Simulation summary

At the r²SCAN+rVV10 level, Mg3Pt5 [Cmmm] shows a bulk modulus of 176 GPa.